{"compound": "B6As", "space_group": "R-3m", "system": "Ge substituting for B (next to 6 B), 1 in 24", "method": "PBE+D3(BJ)", "remark": "doubtful: it includes the strain energy of another functional's geometry", "substitution energy E_sub [eV]": 3.1}
{"compound": "rock-salt CaSe", "system": "bismuth on the calcium site, 1-in-16 replacement", "method": "PBEsol", "remark": "doubtful", "substitution energy E_sub [eV]": 4.9}
{"compound": "CaBe2Ge2", "space_group": "Cmme", "system": "In substituting for Ge (5-fold site), 1 in 12", "method": "PBE+D3(BJ)", "remark": "doubtful: it includes the strain energy of another functional's geometry", "substitution energy E_sub [eV]": 1.2}
{"compound": "Al2Cu", "space_group": "#164", "system": "lithium on the copper site, +2% biaxial strain in the (0001) plane (cubic {111}), 1 in 9 substituted", "method": "PBE+rVV10L", "remark": "doubtful: it includes the strain energy of another functional's geometry", "substitution energy E_sub [eV]": 0.1}
{"compound": "HgReO3", "space_group": "Pm-3m", "system": "Ga substituting for Re, 1 in 8", "method": "r2SCAN", "remark": "doubtful", "substitution energy E_sub [eV]": -1.1}
{"compound": "A15 V3Si", "space_group": "Pm-3n", "system": "Mn substituting for V, 1 in 24", "method": "r2SCAN", "substitution energy E_sub [eV]": 0.0}
{"compound": "Hf4C3N", "space_group": "#221", "system": "phosphorus on the carbon site, 1-in-12 replacement", "method": "PBEsol", "remark": "doubtful", "substitution energy E_sub [eV]": 1.1}
{"compound": "In6Ga2PAs7", "space_group": "Pm", "system": "Si substituting for Ga (next to 3 As and 1 P), 1 in 4", "method": "r2SCAN", "remark": "doubtful", "substitution energy E_sub [eV]": 1.4}
{"compound": "ordered PbS0.5Se0.5", "space_group": "#59", "system": "arsenic on the selenium site, 1-in-8 replacement", "method": "PET-MAD-S 1.6 (machine-learned potential)", "substitution energy E_sub [eV]": 1.4}
{"compound": "HfSTe", "system": "Bi substituting for Te in a sheet, 1 in 12", "method": "PBE", "remark": "doubtful: it includes the strain energy of another functional's geometry", "substitution energy E_sub [eV]": 1.5}
{"compound": "ordered Ba0.5Sr0.5FCl", "space_group": "#74", "system": "selenium on the chlorine site (9-fold site), 1-in-8 replacement", "method": "PBE", "substitution energy E_sub [eV]": 3.3}
{"compound": "PbMgSSe", "space_group": "#160", "system": "gallium on the lead site, 1-in-7 replacement", "method": "PET-OMat-S (machine-learned potential)", "substitution energy E_sub [eV]": 0.7}
{"compound": "Cs2ClBr", "space_group": "P4/mmm", "system": "S substituting for Cl, 1 in 8", "method": "r²SCAN+rVV10", "remark": "doubtful: it includes the strain energy of another functional's geometry", "substitution energy E_sub [eV]": 3.6}
{"compound": "ilmenite-type ZnGeO3", "space_group": "R-3", "system": "In substituting for Ge, 1 in 8", "method": "PBEsol+D3", "remark": "doubtful: it includes the strain energy of another functional's geometry", "substitution energy E_sub [eV]": 2.6}
{"compound": "SrScB4C4", "space_group": "#83", "system": "niobium on the scandium site, 1-in-4 replacement", "method": "optB88-vdW", "remark": "doubtful: it includes the strain energy of another functional's geometry", "substitution energy E_sub [eV]": 2.3}
{"compound": "Mn5Si3-type Ti5Si3", "system": "gallium on the silicon site, 1-in-12 replacement", "method": "PBEsol", "substitution energy E_sub [eV]": 1.0}
{"compound": "TaMoO4", "space_group": "#187", "system": "antimony on the molybdenum site, 1-in-4 replacement", "method": "rev-vdW-DF2", "remark": "doubtful", "substitution energy E_sub [eV]": 5.5}
{"compound": "CuBiSCl2", "space_group": "#63", "system": "iodine on the sulfur site, 1-in-6 replacement", "method": "r²SCAN+rVV10", "remark": "doubtful: it includes the strain energy of another functional's geometry", "substitution energy E_sub [eV]": 1.2}
{"compound": "TaWS3Se", "space_group": "#156", "system": "bismuth on the selenium site (next to 3 W), 1-in-6 replacement", "method": "r²SCAN+D3(BJ)", "substitution energy E_sub [eV]": 2.5}
{"compound": "LaLuF6", "space_group": "P2/m", "system": "In substituting for La, 1 in 4", "method": "MACE-MPA-0 (machine-learned potential)", "substitution energy E_sub [eV]": 6.4}
{"compound": "rammelsbergite (NiAs2)", "space_group": "Pnnm", "system": "Pd substituting for Ni, 1 in 8", "method": "r2SCAN", "substitution energy E_sub [eV]": 0.0}
{"compound": "Hf3Zr2S9Se", "space_group": "Cm", "system": "I substituting for S (site 4 of 9), 1 in 18", "method": "LDA", "remark": "doubtful: it includes the strain energy of another functional's geometry", "substitution energy E_sub [eV]": 0.6}
{"compound": "SrCd2PAs", "space_group": "#99", "system": "gold on the cadmium site, 1-in-12 replacement", "method": "r²SCAN+SOC", "remark": "doubtful: it includes the strain energy of another functional's geometry", "substitution energy E_sub [eV]": 0.6}
{"compound": "HfWTi2O8", "space_group": "#6", "system": "scandium on the titanium site (site 1 of 2), 1-in-8 replacement", "method": "LDA", "remark": "doubtful: it includes the strain energy of another functional's geometry", "substitution energy E_sub [eV]": -1.0}